1. Sc5Si2Bi (Fmmm), Zn incorporated on the Si sublattice, 1 out of 8: HISS mean density of states in a window of roughly ±0.4 eV centred on EF 0.705 states/eV per atom
2. V6CoRh (Pm-3): DFT (r2SCAN) mean density of states in a window of roughly ±0.4 eV centred on EF 0.916 states/eV per atom, VRH shear modulus G 116.3 GPa, aggregate Young's modulus Y (VRH) 298.6 GPa, stiffness matrix element C11 437.1 GPa, stiffness matrix element C12 126.3 GPa, stiffness matrix element C44 95.66 GPa
3. BaInO3 (Pm-3m): DFT (r2SCAN) mean density of states in a window of roughly ±0.4 eV centred on EF 0.882 states/eV per atom
4. TiCu2 (Fd-3m), Mn incorporated on the Cu sublattice, 1 out of 16: hybrid DFT (HSE06) mean density of states in a window of roughly ±0.4 eV centred on EF 0.454 states/eV per atom, DOS spin polarization near EF -2.66 %, largest on-site spin moment 4.283 Bohr magnetons
5. Cs2TaCl4I2 (I4/mmm): r2SCAN-L (remark: doubtful: a missing or small moment may come from starting with too little spin, or none) mean density of states in a window of roughly ±0.4 eV centred on EF 0.765 states/eV per atom
6. Sr3Zn11 (Immm): DFT (r2SCAN) mean density of states in a window of roughly ±0.4 eV centred on EF 0.383 states/eV per atom, VRH shear modulus G 26.21 GPa, aggregate Young's modulus Y (VRH) 67.55 GPa, Poisson's ratio (Voigt–Reuss–Hill average) 0.289
7. Cr2C (R-3m): DFT (r2SCAN) mean density of states in a window of roughly ±0.4 eV centred on EF 0.839 states/eV per atom
8. RhPt (P4/nmm), neutral Rh-on-Pt antisite defect, 32-atom supercell: hybrid DFT (HSE06) mean density of states in a window of roughly ±0.4 eV centred on EF 1.008 states/eV per atom
9. Ca3Sn (P6_3/m): r2SCAN+D3(BJ)-ATM+SOC mean density of states in a window of roughly ±0.4 eV centred on EF 0.385 states/eV per atom
10. Fe3Pd2 (P4/mmm), Pt incorporated on the Pd sublattice (site 2 of 2), Pt doping level: 25%: DFT-PBEsol mean density of states in a window of roughly ±0.4 eV centred on EF 0.869 states/eV per atom, DOS spin polarization near EF -36.51 %, total spin moment ms of the cell 17.77 Bohr magnetons, largest on-site spin moment 2.957 Bohr magnetons
11. Ta5NbAs3P3 (P3m1), C incorporated on the P sublattice (site 1 of 3), 1 out of 9: DFT (r2SCAN) mean density of states in a window of roughly ±0.4 eV centred on EF 0.241 states/eV per atom
12. SnSTe (R3m): WC mean density of states in a window of roughly ±0.4 eV centred on EF 0.322 states/eV per atom